| Crystal | Symmetry | Case | Theory | Remark | Highest transition-state energy, with the substitutional dopant as the zero of energy [eV] |
|---|---|---|---|---|---|
| Ta (elemental tantalum) | Im-3m | interstitial Cr diffusion | RPBE on r2SCAN geometries | the same calculation in r2SCAN missed its lab check | 3.43 |